With PBE+D3(BJ), we obtain for WMoSe4 (Pmma) (remark: doubtful) a CBM effective mass of 0.65 m₀. With PBE+D3(BJ), we obtain for a sheet of InGaTe2 (P63mc) (3 layers) a CBM effective mass of 0.27 m₀. Calculations on a sheet of In2TeSe (Cm) (1 layer) with rev-vdW-DF2 yield a CBM effective mass of 0.16 m₀. With LDA, we obtain for Cd₃Mg₃S₄Se₂ (P3m1) a CBM effective mass of 0.15 m₀. With PBE, we obtain for Pb₃ZrHfSnO₉ (Pm) a CBM effective mass of 0.37 m₀. Calculations on B3 aluminum phosphide with GLLB-SC yield a CBM effective mass of 0.33 m₀. Calculations on Cs₂Te₃ (Cmc2₁) with revTPSS yield a CBM effective mass of 0.44 m₀. With PW91, we obtain for scandium aluminate (ScAlO₃) (R3c) (remark: doubtful) a CBM effective mass of 2.66 m₀. With LDA, we obtain for a 2D sheet of rhombohedral molybdenum disulfide (3-layer) a CBM effective mass of 0.73 m₀. With r²SCAN, we obtain for ordered Mg₀.₂₅Cd₀.₇₅O (Pm) a CBM effective mass of 0.17 m₀. Calculations on Si5C3Ge2 (C2) with LDA (remark: doubtful) yield a CBM effective mass of 0.25 m₀. Calculations on a sheet of WMoO6 (Pm) (2 layers) with PBE yield a CBM effective mass of 0.55 m₀. Calculations on ordered MgBr₀.₅Cl₁.₅ (Cm) with PBE+D3(BJ) yield a CBM effective mass of 0.35 m₀. Calculations on InAl2GaP4 (Cm) with PBE yield a CBM effective mass of 0.22 m₀. With vdW-DF, we obtain for a sheet of WMoS2Se2 (Cm) (1 layer) (remark: doubtful) a CBM effective mass of 0.55 m₀. With r2SCAN+D3(BJ), we obtain for Sn4S3Se5 (Pm) a CBM effective mass of 0.31 m₀. Calculations on YScAlN₃ (P3m1) with LDA (remark: doubtful: the gap is so narrow that the bands may be inverted) yield a CBM effective mass of 0.27 m₀. Calculations on SnGe₂SeTe₂ (P3m1) with PBE yield a CBM effective mass of 0.32 m₀. Calculations on HgZnS2 (P3m1) with PBE yield a CBM effective mass of 0.08 m₀. Calculations on BaSrTiSnO6 (F-43m) with PBEsol (remark: doubtful) yield a CBM effective mass of 2.95 m₀. Calculations on a 2D sheet of WMoSSe₃ (Pmn2₁) (3-layer) with r2SCAN+D3(BJ) yield a CBM effective mass of 0.45 m₀. Calculations on TiGe₂SiO₈ (Pmmn) with PBEsol+U yield a CBM effective mass of 0.80 m₀. With PBE, we obtain for Ge₄SnSiN₈ (Pm) a CBM effective mass of 0.25 m₀. Calculations on InAuS₃ (Cc) with PBE yield a CBM effective mass of 0.82 m₀.